DFT results

Formula, Space group, Case, Theory, Remark, Result
orthorhombic Pt₅Sc₂Zn (100), "Pbam, #55", t_film = 8.3 Å, r2SCAN+SOC, doubtful: it includes the strain energy of another functional's geometry, surface energy σ 2.10 J m-2
orthorhombic PdPt₂Ta (100), "Pmmn, #59", t_film = 13.6 Å, r2SCAN+SOC, -, electronic density of states near the Fermi level (within about 0.2 eV) 0.400 states/eV per atom
Al₃PdSr, -, "slab cut parallel to the (100) plane, ≈13 Å thick, Al → Ga substitution at the outermost Al sites", PBEsol, doubtful, electronic density of states near the Fermi level (within about 0.2 eV) 0.510 states/eV per atom
monoclinic Ga₂InO₆Sc, "Cm, #8", "V_O (q = 0) (next to 1 Ga), 30-atom supercell, referenced to the pure elements", r2SCAN+rVV10, -, defect formation energy 4.96 eV
CaMg2Au2, P2/m, -, HSE06, -, electronic density of states near the Fermi level (within about 0.4 eV) 0.390 states/eV per atom
tetragonal Ni₂SnU₂ (100), "P4/mbm, #127", t_film = 6.7 Å, PBEsol, -, electronic density of states near the Fermi level (within about 0.2 eV) 2.112 states/eV per atom; spin polarisation near the Fermi level 42.77 %; max. atomic spin moment ms 1.121 μB
trigonal Hg₂Se₃Zn, "P3m1, #156", -, r²SCAN, -, lattice parameter along the a axis 4.235 Å; unit-cell parameter c 10.49 Å; D_calc 7.167 g/cm³; mean NN distance 2.561 Å; minimum interatomic distance 2.444 Å
monoclinic Au₃Mg₂PdZn₁₀, "Cm, #8", -, HSE12s+SOC, -, calculated electronic band gap 0.00 eV
RaBe2P2, I4/mmm, "(100) surface, 7.5 Å film", BEEF-vdW, doubtful: it includes the strain energy of another functional's geometry, surface energy σ 0.73 J m-2
Pd4Cd5, I4/mmm, -, MACE-MPA-0 (machine-learned potential), -, formation enthalpy -0.31 eV per atom
triclinic CaClI₅RbV, "P1, #1", -, PET-OMat-S (machine-learned potential), -, Hill shear modulus 3.66 GPa; aggregate Young's modulus Y (VRH) 9.73 GPa; maximum zone-centre vibrational frequency of the computational cell 252.9 cm^-1; formation energy referenced to the P312 phases of RbCaVCl₆ and RbCaVI₆ -0.458 meV atom⁻¹; νH 0.329; polycrystalline longitudinal sound velocity 1.998 km/s
tetragonal Pd₁₂Ti₃Y, "P4/mmm, #123", "Bᵢ (q = 0), 32-atom simulation cell", optB88-vdW, -, electronic density of states near the Fermi level (within about 0.4 eV) 0.934 states/eV per atom
K2NiF4-type potassium tetrafluorocobaltate(II), -, "(001) facet, t_film = 13.0 Å", LDA, -, WF 2.80 eV
tetragonal Ba₂Mg₄SbSn₃, "P4̄m2, #115", "V_Sb (q = 0), 40-atom supercell, referenced to the pure elements", SevenNet-l3i5 (machine-learned potential), -, defect formation energy 0.90 eV
rhombohedral Cl₆InLi₂Rb, "R3̄, #148", "V_Cl (q = 0), 30-atom supercell, referenced to the pure elements", LDA, doubtful: it includes the strain energy of another functional's geometry, defect formation energy 3.37 eV
monoclinic AgCu₂₁Ir₂, "P2/m, #10", -, r²SCAN, -, electronic density of states near the Fermi level (within about 0.4 eV) 0.431 states/eV per atom; formation energy referenced to the Pmmm phases of AgCu₇ and IrCu₇ 8.493 meV atom⁻¹